{"compound": "indium gallium oxide (amorphous, 1 In per 2 Ga)", "system": "O atom (neighbours Ga at 1.81 Å (which has 4 O), Ga at 1.87 Å (4 O), In at 2.17 Å (4 O); 2.36 Å from the defect) at interstitial H (charge -1; as H on metal; nearest metals Ga at 1.8 Å, In at 2.0 Å, In at 2.7 Å, Ga at 3.2 Å and In at 3.4 Å)", "method": "LAK on r2SCAN geometries", "remark": "such values missed their lab check; a learned potential made the glass; usually not the lowest form at this charge", "C_Q(¹⁷O) [MHz]": 4.58, "EFG tensor asymmetry": 0.44}
{"compound": "monoclinic ZrO2", "space_group": "P21/c", "system": "Ge_Zr, neutral defects, 1 × 10²⁰ cm⁻³, directionally averaged", "method": "PBEsol (partly with r2SCAN force constants) + T-matrix and Boltzmann transport", "remark": "the same calculation in r2SCAN missed its lab check; the host's anharmonic force constants fit less well than usual", "lattice thermal conductivity at 300 K with a boundary scattering length of 20 nm [W/(m K)]": 4.76, "lattice thermal conductivity at 300 K with a boundary scattering length of 100 nm [W/(m K)]": 6.91, "lattice thermal conductivity at 300 K with a boundary scattering length of 1000 nm [W/(m K)]": 9.02}
{"compound": "[Cu(C8H4O4)(H2O)2]⁻ in aqueous solution", "system": "T-shaped, singlet, ligand bound by 1 carboxyl O; ligand, in any protonation state: phthalate", "method": "B3LYP-D4/C-PCM with no outer waters", "copper–carboxyl oxygen bond length [Å]": 1.912, "r_min(Cu–O_water) [Å]": 1.975, "longest Cu–water bond distance [Å]": 2.318}
{"compound": "HfF4(-111)", "system": "reaction Hf* + F* + Sn(acac)2(g) → Hf(acac)* + SnF(acac)(g) at a top Hf atom (originally bonded to 6 F), 1.78 nm² cell", "method": "rev-vdW-DF2//r2SCAN+rVV10", "remark": "not checked against measurements", "ligand uptake energy (negative = exothermic) [eV]": -0.94}
{"compound": "(Si, C)-codoped zb-Al0.67Sc0.33N (Si on 8.33% of cation sites, C on 8.33% of anion sites)", "system": "cell and ions relaxed to zero stress, single Al28Sc16Si4C4N44 SQS cell", "method": "r2SCAN+rVV10", "effective coordination number of aluminum": 4.0, "mean bond distance of Al to its bonded neighbours [Å]": 1.917, "effective coordination number of scandium": 4.0, "mean bond distance of Sc to its bonded neighbours [Å]": 2.078, "effective coordination number of silicon": 4.0, "mean bond distance of Si to its bonded neighbours [Å]": 1.827}
{"compound": "SiH4 adsorbed on the Si-terminated Mo3Si(110) surface pre-covered by 7.4 Br nm⁻²", "system": "surface cell area 1.35 nm²", "method": "RPBE//rev-vdW-DF2", "remark": "the same calculation in rev-vdW-DF2 missed its lab check on clean surfaces", "adsorption energy (negative values indicate binding) [eV]": 0.10}
{"compound": "Pb2ZrTiO6", "space_group": "R3m", "system": "Ru_Zr", "method": "r2SCAN", "remark": "the spin is unsure", "number of unpaired electrons in the +4 charge state": 0.0, "number of unpaired electrons in the +3 charge state": 1, "number of unpaired electrons in the +2 charge state": 2, "number of unpaired electrons in the +1 charge state": 3, "number of unpaired electrons in the 0 charge state": 2, "number of unpaired electrons in the -1 charge state": 1}
{"compound": "interstitial hydrogen in amorphous indium tungsten oxide (In:W = 5:1)", "system": "165-atom cell, configuration 6", "method": "HSE06 (relaxed in HSE06)", "remark": "a learned potential made the glass; the activation energy is too high, to judge by measurements on In-Ga-Zn oxides", "percolation barrier for migration, referenced to the deepest site, charge +1 [eV]": 1.58}
{"compound": "c-In2O3", "system": "Os_In, charge +3, spin 1, on the In site with 6 O at a mean 2.19 Å, about C2 symmetry, nucleus: In with 6 O at 2.10 to 2.34 Å, 3.41 Å from the atom with the most spin, mean of 2 alike", "method": "PBEsol on HSE06 geometries", "¹¹⁵In nuclear quadrupole coupling constant [MHz]": 177, "Voronoi atomic spin population ρ [electrons]": 0.014}
{"compound": "hydroxylated monoclinic HfO2(-111), with 2.3 terminal OH and 2.3 bridging OH per nm²", "system": "reaction Ni(CO)4 → Ni(CO)3* + CO (neutral ligand's displacement), 1.31 nm² cell", "method": "transition-state theory on HSE06-D3(BJ)//r2SCAN+rVV10", "remark": "not checked against measurements", "log10 of the rate constant in s⁻¹ from the adsorbed state at 300 °C": 3.7, "log10 of the rate constant in s⁻¹ from the adsorbed state at 400 °C": 5.1}
{"compound": "wurtzite GaN", "space_group": "P63mc", "system": "Mn_Ga–In_Ga pair, charge +1, spin 3/2, about C1 symmetry, nucleus: Ga with 4 N at 1.92 to 1.95 Å, 3.26 Å from the atom with the most spin", "method": "DD-PBE0 on HSE06 geometries", "remark": "the isotropic part lacks core polarization", "Fermi contact term for ⁶⁹Ga [MHz]": 26.2, "anisotropic part (A∥ − a_iso)/2 of the ⁶⁹Ga hyperfine interaction [MHz]": 2.03}
{"compound": "Ru(10-10) with 1.1 Br per nm² on its terrace", "system": "etch step *Ru + *Br → RuBr(g) (the Ru is an adatom, and takes Br from the terrace), 0.92 nm² cell", "method": "r2SCAN+rVV10", "remark": "not checked against measurements; another form of the site takes a further ligand with no barrier; r2SCAN+rVV10's magnetism here may be an artefact; the open-shell product is less sure", "reaction energy to the separated products [eV]": 6.30}
{"compound": "3C-SiC", "space_group": "F-43m", "system": "Mn_Si, spin magnetic moments of 3 and 4 μB in charge states 0 and -1, respectively", "method": "DD-r2SCAN", "remark": "from an extrapolated curve; such barriers missed their lab check, and real ones can be far lower", "ΔE_b for electron capture, q = 0 (classical, from potential energy curves along the configuration coordinate) [eV]": 0.16, "classical hole capture barrier at charge -1 from the configuration coordinate diagram [eV]": 1.83}
{"compound": "OH/H-terminated Si0.5Ge0.5(100) (OH on Si and H on Ge of each dimer, alternating sides along the row)", "system": "F atom (in F2N; bonded to N; accepting an H bond from O; one of 2 alike) of reacted NF3 (split into F2N (on Ge) and F (on Si)), adsorption density 0.82 nm⁻²", "method": "r2SCAN ΔSCF on r2SCAN+rVV10 geometries", "remark": "not checked against measurements; one random arrangement of the alloy; other products may be lower; less sure, as electrons probably drifted into a level that the hole pulls down", "F 1s binding energy minus that of F bonded to N in gaseous NF3 [eV]": -4.51, "screening contribution to the F 1s binding energy shift with respect to F bound to N in gaseous NF3 [eV]": -2.89}
{"compound": "alpha-Al2O3", "space_group": "R-3c", "system": "N on O's site, net spin 1 μB at charge +4 and 0 μB at charge +3", "method": "DD-r2SCAN + one-dimensional multiphonon theory with HSE06 coupling", "remark": "it has rearranged away from the named sites; the same atoms are lower as another defect; an unsure charge correction; the repulsion is overstated; such values missed their lab check badly, and real capture can be far faster", "hole capture cross-section σ_p at 300 K via direct multiphonon emission, defect charge q = +3 before capture [cm²]": 2.3e-23}
{"compound": "a 6-atom Al cluster on bare Si(100), with buckled dimers (p(2×2))", "system": "lowest form found, unreacted with the surface", "method": "rev-vdW-DF2", "remark": "the same calculation in r2SCAN+rVV10 missed its lab check; the flat form isn't level", "cluster binding energy per atom vs. separated adatoms on the surface (positive = bound) [eV]": 0.43, "dissociation energy for loss of one atom as an isolated adatom [eV]": -0.02, "ΔE of fission into supported clusters of size 4 and 2 [eV]": -0.23}
{"compound": "aqueous cleavage of the Si-Si bond of SiH2-SiH2 in the ring SiH2(SiH2)5 (a cluster model of amorphous silicon) by HF", "system": "explicit solvation by 3 further H2O, 1 mol dm⁻³ etchant, by an associative mechanism", "method": "ωB97M-V/SMD//B3LYP-D4", "remark": "this method missed its lab check; the change with temperature is unreliable", "activation free energy at 80 °C (largest rise from the reactants or any earlier minimum) [kJ/mol]": 108.6, "log₁₀(k_TST/s⁻¹) per bond (80 °C, [etchant] = 1 M)": -3.2}
{"compound": "clean β-Si3N4 (0001) surface after reconstruction", "system": "one impact of a neutral 25 eV Ar atom, incident along the normal, aimed at a point 0.1 Å from the highest Si atom, on a line that passes 0.10 Å from Si 0.6 Å below the top and 1.66 Å from N at the top, slab at 0 K, at the moment of the greatest force on the projectile", "method": "r2SCAN molecular dynamics", "remark": "one trajectory, not a mean", "force acting on the projectile [eV/Å]": 48.1, "internuclear distance between the projectile and the closest Si atom [Å]": 1.49, "depth of the impinging particle referenced to the topmost atom of the host (positive downwards) [Å]": -0.74, "kinetic energy (KE) of the impinging particle [eV]": 6.48}
{"compound": "the product complex of the gas-phase ligand exchange Hf(CH3)I3 + Al(CH3)3 → Hf(CH3)2I2 + Al(CH3)2I", "system": "singlet", "method": "ωB97X-D3(BJ)", "Al–I distance (bond formed in the reaction) [Å]": 2.61, "MBO of the Al–I bond that forms in the reaction": 0.64}
{"compound": "surface step CH3CH2OH* + Cl* → CH3CH2O* + HCl* on an Mo(110) slab carrying 8.0 preadsorbed Cl atoms per nm²", "system": "surface cell area 1.12 nm²", "method": "rev-vdW-DF2", "remark": "this method missed its lab check on clean surfaces' barriers; the barrier may be too high, as the path starts above the reactants' lowest state; the layer rearranges into a higher form than its reference, and a lower one may exist; it binds differently on the clean surface", "ΔΔE_TS (covered − clean, each vs. gas phase) [eV]": 1.49}
{"compound": "As2Se3 with an amorphous structure", "system": "one triplet O2 molecule, min.-energy site, 1 cell, d(center–nearest atom) = 2.8 Å in pristine glass, min. contact d(O···As) = 3.00 Å", "method": "rev-vdW-DF2 on r2SCAN+rVV10 geometries", "remark": "not checked against measurements; a learned potential made the glass; the search can miss sites where the gas takes an electron or reacts", "E(host + dissolved gas) − E(host) − E(free gas) [eV]": -0.17}
{"compound": "N vacancy near the Si3N4/polar-GaN interfaces", "system": "6.0 Å deep in GaN from interface 2, the N-polar (000-1) face of GaN in contact with Si3N4, 4-fold Ga coordinated", "method": "HSE06", "remark": "one site in one model", "d(Ga–Ga), shortest across the vacancy in the +1 charge state [Å]": 3.17}
{"compound": "first intermediate along the Si–N bond-breaking pathway for Si(NH2)3-NH2 (SiN_x cluster model) + HF in water", "system": "2 further explicit waters, etchant at 1 mol/L, associative path; at this point: adduct", "method": "ωB97M-V/SMD//B3LYP-D4", "Wiberg bond index of the Si–N bond to the leaving group": 0.73, "IAO net charge q(Si) of the central atom [e]": 1.78, "q_IAO(leaving N) [e]": -1.01, "WBI of the newly formed Si–F bond": 0.49}
{"compound": "regular As-As bond with added N near the interface of Al2O3 on As-terminated In0.5Ga0.5As(001)", "system": "1.2 Å below the upper Al2O3/As-terminated In0.5Ga0.5As(001) interface (interface 1), in the In0.5Ga0.5As", "method": "r2SCAN", "remark": "one site in one model; includes a wider rearrangement of the stack; not checked against measurements", "E_bind of N (isolated-atom reference, positive = stable against loss of the atom), same charge +1 with and without the atom [eV]": 3.90, "E_bind of N (isolated-atom reference, positive = stable against loss of the atom), same charge 0 with and without the atom [eV]": 3.54}
{"compound": "SiF(OCH3)3 + HF → SiF2(OCH3)2 + CH3OH (gas-phase protonolysis)", "method": "PBE0-D3(BJ)//ωB97X-D3(BJ)", "298 K reaction enthalpy [kJ/mol]": -33.3}
{"compound": "luzonite Ga3AlAs4", "system": "Pt_Ga, atomically ordered alloy", "method": "HSE06", "maximum stable charge state [e]": 1, "lowest value of q among the stable charge states [e]": -2}
{"compound": "reaction ZrCpCl3(g) + 23/3 SiH2Cl2(g) → ZrSi2(s) + 17/3 SiCl2(g) + 5/2 C2H4(g) + 5/3 H2(g) + 7 HCl(g)", "method": "r2SCAN+rVV10//rev-vdW-DF2", "remark": "this method missed its lab check, putting depositions too far uphill", "ΔE_rxn (electronic) [eV]": 16.60, "free energy of reaction, ΔG_r, at 200 °C and a partial pressure of 1 bar for each gas [eV]": 10.86, "free energy of reaction, ΔG_r, at 300 °C and a partial pressure of 1 bar for each gas [eV]": 9.71, "free energy of reaction, ΔG_r, at 400 °C and a partial pressure of 1 bar for each gas [eV]": 8.57}
{"compound": "HfZrO4", "space_group": "Cmmm", "system": "Er_Hf", "method": "HSE06", "remark": "a lower state may be missing; the host's gap may be too narrow; not checked against measurements; 4f levels left out", "(1+/1-) CTL above the VBM [eV]": 0.42, "(1+/1-) CTL below the CBM [eV]": 4.94}
{"compound": "amorphous In-Ga-Zn-O (In:Ga:Zn = 2:1:1)", "system": "O atom (neighbours Ga at 1.84 Å (which has 4 O), Ga at 1.92 Å (5 O), In at 2.09 Å (3 O); 3.46 Å from the defect) at an O vacancy holding one H (charge 0; as H on metal; the missing O was bonded to 2 In and 1 Ga; nearest metals In at 1.7 Å, Ga at 2.0 Å, In at 2.2 Å, Zn at 3.8 Å and In at 3.9 Å)", "method": "HSE06 on r2SCAN geometries", "remark": "a learned potential made the glass; it may ionize in a larger cell; this form is never the stable one in HSE06", "local s spin magnetization inside the PAW sphere [electrons]": 0.005, "α minus β p-electron population in the atom's PAW sphere [electrons]": 0.047}
{"compound": "pristine Cu(111)", "system": "In atom (in C2H6In; bonded to 2 C, and to 3 Cu of the surface) of the adsorbed product of the step InMe3 → InMe2* + Me*, adsorption density 1.14 nm⁻²", "method": "r2SCAN ΔSCF on r2SCAN+rVV10 geometries", "remark": "its lab check passed, but had no case like this; its calibration, in a metal, may not carry over; the product may have lower forms", "In 3d5/2 binding energy (referenced to the Fermi level, calibrated to one measured line) [eV]": 443.67}
{"compound": "single Hf adatom on clean ZrN(100)", "method": "r2SCAN+rVV10", "remark": "the program warned about an electronic state", "d_min(adatom–N) at the saddle point of the lowest-energy hopping path [Å]": 2.08, "height above the topmost atom of the clean surface at the saddle point of the lowest-barrier hop [Å]": 1.82, "Bader partial charge at the lowest-barrier hop's transition state [e]": 0.57, "absolute Hirshfeld spin moment of the adatom at the saddle point of the easiest hop [μ_B]": 0.00}
{"compound": "alpha-quartz GeO2", "space_group": "P3121", "system": "interstitial Ar, with the pure elements as reservoirs", "method": "r2SCAN with HSE06 band edges", "remark": "a lower state may be missing; not checked against measurements", "defect formation energy E^f for a mid-gap Fermi level [eV]": 2.74, "stable charge state q at midgap E_F [e]": 0.00}